[rev-vdW-DF2] interstitial S in the subsurface of ferromagnetic Ni(100), S areal density 1.8 nm⁻², energetically preferred site between 2.15 and 4.3 Å deep (remark: a host atom moved far off its site): h_S above the clean-surface top atomic plane = -2.38 Å, distance between S and the closest Ni atom = 2.05 Å, Bader charge on S = -0.49 e, ΔM_slab = -2.2 μB
[rev-vdW-DF2] saddle-point configuration for an inward S hop at the Ru(10-10) surface, 1.4 S per nm², connecting the most stable surface site and the most stable site between 2.15 and 4.3 Å deep (remark: the saddle leads to a state with a displaced host atom): h_S above the clean-surface top atomic plane = -3.22 Å, distance between S and the closest Ru atom = 2.09 Å, Bader charge on S = -0.38 e
[rev-vdW-DF2] subsurface interstitial S under the Si/Ti-terminated C54-TiSi2(131) surface, cell axes ordered a < b < c, 1.4 S/nm², most stable subsurface site (2.15–4.3 Å) (remark: a host atom moved far off its site; metastable, as a structure with a displaced host atom lies over 1 eV lower): h_S above the clean-surface top atomic plane = -3.51 Å, distance between S and the closest Ti atom = 2.22 Å, distance between S and the closest Si atom = 2.38 Å, Bader charge on S = -1.16 e